Calculated properties

YGa₂Bi (space group P4/mmm) / DFT-r2SCAN / plasma energy 5.53 eV / Fermi velocity vF (rms) 9.47 ×10⁵ m/s / resistivity–mean free path product (ρλ) 15.9 ×10⁻¹⁶ Ω m² / lowest plasma frequency ωp 5.51 eV / largest principal plasma frequency 5.55 eV / electrical resistivity times electron mean free path (ρ·λ) for transport along the best axis 15.6 ×10⁻¹⁶ Ω m²
Ba₂SrGe₆ (space group Immm) / DFT-r2SCAN / plasma energy 2.50 eV / Fermi velocity vF (rms) 5.01 ×10⁵ m/s / resistivity–mean free path product (ρλ) 43.1 ×10⁻¹⁶ Ω m² / lowest plasma frequency ωp 0.83 eV / largest principal plasma frequency 3.34 eV / electrical resistivity times electron mean free path (ρ·λ) for transport along the best axis 23.3 ×10⁻¹⁶ Ω m²
Ba₃Ag₄Sn₈ (space group C2/m) / DFT-r2SCAN / plasma energy 3.19 eV / Fermi velocity vF (rms) 6.39 ×10⁵ m/s / resistivity–mean free path product (ρλ) 32.4 ×10⁻¹⁶ Ω m² / lowest plasma frequency ωp 2.41 eV / largest principal plasma frequency 3.79 eV / electrical resistivity times electron mean free path (ρ·λ) for transport along the best axis 23.9 ×10⁻¹⁶ Ω m²
Ti₅Fe₄Ni (space group P4/mmm) / DFT-r2SCAN / plasma energy 3.80 eV / Fermi velocity vF (rms) 3.90 ×10⁵ m/s / resistivity–mean free path product (ρλ) 14.1 ×10⁻¹⁶ Ω m² / lowest plasma frequency ωp 3.34 eV / largest principal plasma frequency 4.01 eV / electrical resistivity times electron mean free path (ρ·λ) for transport along the best axis 12.4 ×10⁻¹⁶ Ω m²
Ni₂CuAl (space group I4/mmm) / DFT-r2SCAN / plasma energy 6.17 eV / Fermi velocity vF (rms) 7.47 ×10⁵ m/s / resistivity–mean free path product (ρλ) 9.75 ×10⁻¹⁶ Ω m² / lowest plasma frequency ωp 5.12 eV / largest principal plasma frequency 7.87 eV / electrical resistivity times electron mean free path (ρ·λ) for transport along the best axis 6.00 ×10⁻¹⁶ Ω m²
CaCu₃Ga₄ (space group P4/mmm) / DFT-r2SCAN / plasma energy 6.86 eV / Fermi velocity vF (rms) 9.26 ×10⁵ m/s / resistivity–mean free path product (ρλ) 10.2 ×10⁻¹⁶ Ω m² / lowest plasma frequency ωp 5.03 eV / largest principal plasma frequency 7.61 eV / electrical resistivity times electron mean free path (ρ·λ) for transport along the best axis 8.43 ×10⁻¹⁶ Ω m²
NbVFe₄ (space group F4̄3m) / DFT-r2SCAN / plasma energy 3.13 eV / Fermi velocity vF (rms) 2.30 ×10⁵ m/s / resistivity–mean free path product (ρλ) 12.9 ×10⁻¹⁶ Ω m² / charge-current spin polarization Pj 40 %
Ba₂SrZn₂Ga₂ (space group R3̄m) / r2SCAN+rVV10 / plasma energy 2.26 eV / Fermi velocity vF (rms) 3.41 ×10⁵ m/s / resistivity–mean free path product (ρλ) 36.1 ×10⁻¹⁶ Ω m² / lowest plasma frequency ωp 1.94 eV / largest principal plasma frequency 2.40 eV / electrical resistivity times electron mean free path (ρ·λ) for transport along the best axis 32.5 ×10⁻¹⁶ Ω m²
La₂ScIn (space group P2₁/m) / DFT-r2SCAN / plasma energy 1.44 eV / Fermi velocity vF (rms) 1.84 ×10⁵ m/s / resistivity–mean free path product (ρλ) 47.2 ×10⁻¹⁶ Ω m² / lowest plasma frequency ωp 1.14 eV / largest principal plasma frequency 1.82 eV / electrical resistivity times electron mean free path (ρ·λ) for transport along the best axis 31.4 ×10⁻¹⁶ Ω m²
Li₂UTe₃ (space group C2/m) / r2SCAN+rVV10 / plasma energy 0.42 eV / Fermi velocity vF (rms) 1.20 ×10⁵ m/s / resistivity–mean free path product (ρλ) 360 ×10⁻¹⁶ Ω m² / lowest plasma frequency ωp 0.24 eV / largest principal plasma frequency 0.58 eV / electrical resistivity times electron mean free path (ρ·λ) for transport along the best axis 209 ×10⁻¹⁶ Ω m²
Ca₈MgPd₂ (space group C2/m) / DFT-r2SCAN / plasma energy 2.75 eV / Fermi velocity vF (rms) 3.34 ×10⁵ m/s / resistivity–mean free path product (ρλ) 24.1 ×10⁻¹⁶ Ω m² / lowest plasma frequency ωp 2.57 eV / largest principal plasma frequency 2.93 eV / electrical resistivity times electron mean free path (ρ·λ) for transport along the best axis 21.6 ×10⁻¹⁶ Ω m²
Zr3Fe20B6 (space group Fm-3m) / DFT-r2SCAN / plasma energy 2.26 eV / Fermi velocity vF (rms) 1.94 ×10⁵ m/s / resistivity–mean free path product (ρλ) 22.7 ×10⁻¹⁶ Ω m² / charge-current spin polarization Pj 42 %
TiCoIrZn (space group F4̄3m) / DFT-r2SCAN / plasma energy 2.63 eV / Fermi velocity vF (rms) 3.64 ×10⁵ m/s / resistivity–mean free path product (ρλ) 28.1 ×10⁻¹⁶ Ω m²
HfTi₂Mn (space group Immm) / DFT-r2SCAN / plasma energy 3.78 eV / Fermi velocity vF (rms) 3.83 ×10⁵ m/s / resistivity–mean free path product (ρλ) 14.1 ×10⁻¹⁶ Ω m² / lowest plasma frequency ωp 3.46 eV / largest principal plasma frequency 4.11 eV / electrical resistivity times electron mean free path (ρ·λ) for transport along the best axis 12.1 ×10⁻¹⁶ Ω m²
kagome CsTi₃Bi₅ / r2SCAN+rVV10 / plasma energy 3.97 eV / Fermi velocity vF (rms) 6.22 ×10⁵ m/s / resistivity–mean free path product (ρλ) 21.5 ×10⁻¹⁶ Ω m² / lowest plasma frequency ωp 0.82 eV / largest principal plasma frequency 4.83 eV / electrical resistivity times electron mean free path (ρ·λ) for transport along the best axis 14.6 ×10⁻¹⁶ Ω m²
YRuGa₄ (space group Pmma) / DFT-r2SCAN / plasma energy 3.67 eV / Fermi velocity vF (rms) 5.48 ×10⁵ m/s / resistivity–mean free path product (ρλ) 20.9 ×10⁻¹⁶ Ω m² / lowest plasma frequency ωp 3.26 eV / largest principal plasma frequency 4.33 eV / electrical resistivity times electron mean free path (ρ·λ) for transport along the best axis 15.6 ×10⁻¹⁶ Ω m²
Mg₃PtGa (space group P2₁/c) / DFT-r2SCAN / plasma energy 4.61 eV / Fermi velocity vF (rms) 6.67 ×10⁵ m/s / resistivity–mean free path product (ρλ) 16.6 ×10⁻¹⁶ Ω m² / lowest plasma frequency ωp 4.24 eV / largest principal plasma frequency 4.96 eV / electrical resistivity times electron mean free path (ρ·λ) for transport along the best axis 14.6 ×10⁻¹⁶ Ω m²
PdAu₂Sn₂ (space group C2/c) / DFT-r2SCAN / plasma energy 5.44 eV / Fermi velocity vF (rms) 8.69 ×10⁵ m/s / resistivity–mean free path product (ρλ) 15.2 ×10⁻¹⁶ Ω m² / lowest plasma frequency ωp 4.81 eV / largest principal plasma frequency 6.14 eV / electrical resistivity times electron mean free path (ρ·λ) for transport along the best axis 12.3 ×10⁻¹⁶ Ω m²
eta-Hf3N2 (space group R-3m) / DFT-r2SCAN / plasma energy 3.56 eV / Fermi velocity vF (rms) 5.22 ×10⁵ m/s / resistivity–mean free path product (ρλ) 20.8 ×10⁻¹⁶ Ω m² / lowest plasma frequency ωp 3.22 eV / largest principal plasma frequency 4.15 eV / electrical resistivity times electron mean free path (ρ·λ) for transport along the best axis 16.9 ×10⁻¹⁶ Ω m²
Hf₂FeCoIr₂Al₂ (space group P4̄m2) / DFT-r2SCAN / plasma energy 2.46 eV / Fermi velocity vF (rms) 5.05 ×10⁵ m/s / resistivity–mean free path product (ρλ) 42.2 ×10⁻¹⁶ Ω m² / lowest plasma frequency ωp 2.46 eV / largest principal plasma frequency 2.47 eV / electrical resistivity times electron mean free path (ρ·λ) for transport along the best axis 42.1 ×10⁻¹⁶ Ω m²
La₂YPt (space group Pnma) / DFT-r2SCAN / plasma energy 1.87 eV / Fermi velocity vF (rms) 1.98 ×10⁵ m/s / resistivity–mean free path product (ρλ) 30.1 ×10⁻¹⁶ Ω m² / lowest plasma frequency ωp 1.81 eV / largest principal plasma frequency 1.92 eV / electrical resistivity times electron mean free path (ρ·λ) for transport along the best axis 28.0 ×10⁻¹⁶ Ω m²
CaGa₂Al (space group Cmcm) / DFT-r2SCAN / plasma energy 4.68 eV / Fermi velocity vF (rms) 7.11 ×10⁵ m/s / resistivity–mean free path product (ρλ) 17.5 ×10⁻¹⁶ Ω m² / lowest plasma frequency ωp 4.22 eV / largest principal plasma frequency 4.92 eV / electrical resistivity times electron mean free path (ρ·λ) for transport along the best axis 15.9 ×10⁻¹⁶ Ω m²
Sc5Au4Al (space group P4/mmm) / DFT-r2SCAN / plasma energy 4.40 eV / Fermi velocity vF (rms) 5.02 ×10⁵ m/s / resistivity–mean free path product (ρλ) 13.5 ×10⁻¹⁶ Ω m² / lowest plasma frequency ωp 3.44 eV / largest principal plasma frequency 4.81 eV / electrical resistivity times electron mean free path (ρ·λ) for transport along the best axis 11.9 ×10⁻¹⁶ Ω m²
Sr₂CuIn₈ (space group P4/mmm) / DFT-r2SCAN / plasma energy 5.53 eV / Fermi velocity vF (rms) 8.16 ×10⁵ m/s / resistivity–mean free path product (ρλ) 14.0 ×10⁻¹⁶ Ω m² / lowest plasma frequency ωp 4.52 eV / largest principal plasma frequency 5.97 eV / electrical resistivity times electron mean free path (ρ·λ) for transport along the best axis 12.4 ×10⁻¹⁶ Ω m²
Ba3Cu2P4 (space group C2/m) / DFT-r2SCAN / plasma energy 2.70 eV / Fermi velocity vF (rms) 4.18 ×10⁵ m/s / resistivity–mean free path product (ρλ) 32.4 ×10⁻¹⁶ Ω m² / lowest plasma frequency ωp 1.09 eV / largest principal plasma frequency 3.61 eV / electrical resistivity times electron mean free path (ρ·λ) for transport along the best axis 21.2 ×10⁻¹⁶ Ω m²
Pd₁₂Au₃Ga (space group P4/mmm) / DFT-r2SCAN / plasma energy 4.92 eV / Fermi velocity vF (rms) 3.69 ×10⁵ m/s / resistivity–mean free path product (ρλ) 9.30 ×10⁻¹⁶ Ω m² / lowest plasma frequency ωp 4.74 eV / largest principal plasma frequency 5.01 eV / electrical resistivity times electron mean free path (ρ·λ) for transport along the best axis 9.09 ×10⁻¹⁶ Ω m²
Pd₁₂Ag₆Se (space group R3̄) / DFT-r2SCAN / plasma energy 2.28 eV / Fermi velocity vF (rms) 1.89 ×10⁵ m/s / resistivity–mean free path product (ρλ) 22.0 ×10⁻¹⁶ Ω m² / lowest plasma frequency ωp 2.14 eV / largest principal plasma frequency 2.54 eV / electrical resistivity times electron mean free path (ρ·λ) for transport along the best axis 18.7 ×10⁻¹⁶ Ω m²
Ca₂MgAu₇ (space group P4̄m2) / DFT-r2SCAN / plasma energy 4.84 eV / Fermi velocity vF (rms) 7.33 ×10⁵ m/s / resistivity–mean free path product (ρλ) 17.0 ×10⁻¹⁶ Ω m² / lowest plasma frequency ωp 4.62 eV / largest principal plasma frequency 5.25 eV / electrical resistivity times electron mean free path (ρ·λ) for transport along the best axis 13.6 ×10⁻¹⁶ Ω m²
Cu₃SnBr₂F₆ (space group C2/m) / r2SCAN+U / plasma energy 0.49 eV / Fermi velocity vF (rms) 0.97 ×10⁵ m/s / resistivity–mean free path product (ρλ) 220 ×10⁻¹⁶ Ω m² / lowest plasma frequency ωp 0.09 eV / largest principal plasma frequency 0.74 eV / electrical resistivity times electron mean free path (ρ·λ) for transport along the best axis 107 ×10⁻¹⁶ Ω m²
Pd₁₃Ga₂ (space group P1̄) / DFT-r2SCAN / plasma energy 3.56 eV / Fermi velocity vF (rms) 2.45 ×10⁵ m/s / resistivity–mean free path product (ρλ) 11.8 ×10⁻¹⁶ Ω m² / lowest plasma frequency ωp 3.08 eV / largest principal plasma frequency 4.01 eV / electrical resistivity times electron mean free path (ρ·λ) for transport along the best axis 9.98 ×10⁻¹⁶ Ω m²
La5Cu2Au5 (space group C2/m) / DFT-r2SCAN / plasma energy 2.98 eV / Fermi velocity vF (rms) 3.72 ×10⁵ m/s / resistivity–mean free path product (ρλ) 22.3 ×10⁻¹⁶ Ω m² / lowest plasma frequency ωp 2.33 eV / largest principal plasma frequency 3.73 eV / electrical resistivity times electron mean free path (ρ·λ) for transport along the best axis 15.1 ×10⁻¹⁶ Ω m²
MnRhIr₆ (space group P4/mmm) / DFT-r2SCAN / plasma energy 5.11 eV / Fermi velocity vF (rms) 3.72 ×10⁵ m/s / resistivity–mean free path product (ρλ) 8.02 ×10⁻¹⁶ Ω m² / lowest plasma frequency ωp 3.73 eV / largest principal plasma frequency 5.68 eV / electrical resistivity times electron mean free path (ρ·λ) for transport along the best axis 6.68 ×10⁻¹⁶ Ω m²